First-principles data

Compound, Space group, Case, Method, Remark, Shortest O-B interatomic distance [Å], Offset of the oxygen atom from the closest occupied boron site (perfect-crystal position) [Å], Separation between the oxygen atom and the closest vacant niobium lattice site [Å]
hexagonal B2Nb, No. 191, "one O atom captured by the Nb monovacancy, nearest neighbors of O: 2 B", DFT-r2SCAN, "the real crystal is probably full of vacancies, unlike this ideal one", 1.44, 1.37, 1.4